Q: What does PBEsol give for Cd$_{Y}$ in lanthanum yttrium oxide in P3m1, trigonal (1-in-6 replacement)?
A: The net spin magnetic moment per cell is 1 μ_B and the maximum local spin moment is 0.099 μ_B.

Task: estimate the PBE result for neutral V$_{Al}$ in ordered AlAs$_{0.75}$P$_{0.25}$ in P$\bar{4}$3m, cubic (32-atom simulation cell) (remark: doubtful: the moment doesn't fit the electron count, so bands are partly filled on this k-mesh).
Answer: net spin magnetic moment per cell 1.881 μ_B and maximum local spin moment 0.158 μ_B

Q: What does PBEsol give for neutral V$_{Cs}$ in Cs$_2$FCl in R$\bar{3}$m, rhombohedral (biaxially strained by -1.2% in the (0001) plane (ordered-cell indices), supercell of 28 atoms)?
A: The net spin magnetic moment per cell is 1 μ_B and the maximum local spin moment is 0.121 μ_B.

Task: estimate the PBE+D3(BJ) result for neutral H$_{i}$ in Si$_2$GeO$_6$ in C2, monoclinic (36-atom simulation cell).
Answer: net spin magnetic moment per cell 1 μ_B and maximum local spin moment 0.769 μ_B

Q: What does r²SCAN give for a substitutional nitrogen impurity at the oxygen site (4-fold site) in Na4SeSO8 in No. 22 (1-in-16 replacement)?
A: The net spin magnetic moment per cell is 1 μ_B and the maximum local spin moment is 0.557 μ_B.

Q: What does PBE+D3(BJ) give for I$_{Te}$ (site 1 of 4) in WMo$_3$Se$_4$Te$_4$ in P3m1, trigonal (1-in-12 replacement) (remark: doubtful)?
A: The net spin magnetic moment per cell is 0.229 μ_B and the maximum local spin moment is 0.044 μ_B.

Task: estimate the PBEsol result for Ga substituting for Zn (site 3 of 3) in CdZn3O4 in P3m1 (under +0.75% of biaxial strain in the (0001) plane, 16.7% Ga) (remark: doubtful).
Answer: net spin magnetic moment per cell 0.156 μ_B and maximum local spin moment 0.034 μ_B

Q: What does PBEsol give for Sn substituting for Al in InAlS3 in R-3 (1 in 6) (remark: doubtful)?
A: The net spin magnetic moment per cell is 0.376 μ_B and the maximum local spin moment is 0.079 μ_B.

Task: estimate the PBE result for neutral Li$_{i}$ in ordered W$_{0.5}$Mo$_{0.5}$Se$_2$ in P$\bar{6}$m2, hexagonal (24-atom simulation cell) (remark: doubtful).
Answer: net spin magnetic moment per cell 0.000 μ_B and maximum local spin moment 0.000 μ_B

Task: estimate the PBE+U result for S$_{O}$ in O3-sodium chromite in R$\bar{3}$m, rhombohedral (1-in-14 replacement) (remark: not the ground state).
Answer: net spin magnetic moment per cell 21 μ_B and maximum local spin moment 3.029 μ_B

Q: What does PBEsol give for Sb substituting for Ge in SiGeN2O in P21 (1 in 6)?
A: The net spin magnetic moment per cell is 1 μ_B and the maximum local spin moment is 0.436 μ_B.

Q: What does PBEsol give for Al$_{Si}$ in Mg$_2$SnSiN$_4$ in I$\bar{4}$, tetragonal (1-in-4 replacement)?
A: The net spin magnetic moment per cell is 0.991 μ_B and the maximum local spin moment is 0.077 μ_B.

Task: estimate the WC result for Hg substituting for Y in YAlN2 in R-3m (1 in 7).
Answer: net spin magnetic moment per cell 0.991 μ_B and maximum local spin moment 0.105 μ_B

Task: estimate the PBE result for neutral V$_{N}$ (site 1 of 4) in ScAl$_5$N$_6$ in R3, rhombohedral (24-atom simulation cell) (remark: doubtful).
Answer: net spin magnetic moment per cell 0.440 μ_B and maximum local spin moment 0.030 μ_B

Task: estimate the PBEsol result for In$_{Zn}$ in zinc-blende ZnS (1-in-16 replacement).
Answer: net spin magnetic moment per cell 0.923 μ_B and maximum local spin moment 0.226 μ_B

Task: estimate the B3LYP result for neutral H$_{i}$ in Al$_3$AsSb$_2$ in P$\bar{4}$m2, tetragonal (24-atom simulation cell) (remark: doubtful).
Answer: net spin magnetic moment per cell 0.000 μ_B and maximum local spin moment 0.000 μ_B

Q: What does PBEsol give for neutral C$_{i}$ in SnSi$_2$C$_3$ in I$\bar{4}$m2, tetragonal (30-atom simulation cell) (remark: doubtful: the moment doesn't fit the electron count, so bands are partly filled on this k-mesh)?
A: The net spin magnetic moment per cell is 0.815 μ_B and the maximum local spin moment is 0.090 μ_B.

Task: estimate the r2SCANh result for neutral V$_{Si}$ (site 2 of 3) in ordered Si$_{0.5}$Sn$_{0.5}$ in P3m1, trigonal (24-atom simulation cell) (remark: doubtful).
Answer: net spin magnetic moment per cell 0.500 μ_B and maximum local spin moment 0.106 μ_B

Q: What does LDA give for P$_{S}$ (site 1 of 3) in ordered HfS$_{1.5}$Se$_{0.5}$ in P3m1, trigonal (1-in-12 replacement) (remark: doubtful)?
A: The net spin magnetic moment per cell is 0.222 μ_B and the maximum local spin moment is 0.027 μ_B.

Q: What does PBE give for Co substituting for Fe in CrFeO3 in R-3 (1 in 8)?
A: The net spin magnetic moment per cell is 15 μ_B and the maximum local spin moment is 3.509 μ_B.

Task: estimate the PBE result for Cd substituting for In in InGa2AsSb2 in I-4m2 (1 in 5) (remark: doubtful).
Answer: net spin magnetic moment per cell 0.158 μ_B and maximum local spin moment 0.020 μ_B

Q: What does r²SCAN give for Ba substituting for Y (site 2 of 2) in Y2ScInN4 in Cm (12.5% Ba)?
A: The net spin magnetic moment per cell is 0.930 μ_B and the maximum local spin moment is 0.255 μ_B.

Task: estimate the PBEsol result for C$_{N}$ (site 2 of 4) in GeSi$_2$N$_4$ in P2$_1$/m, monoclinic (1-in-16 replacement).
Answer: net spin magnetic moment per cell 1 μ_B and maximum local spin moment 0.379 μ_B

Q: What does LDA give for Sb substituting for Te in CdBeSeTe in P3m1 (1 in 9) (remark: doubtful)?
A: The net spin magnetic moment per cell is 0.466 μ_B and the maximum local spin moment is 0.064 μ_B.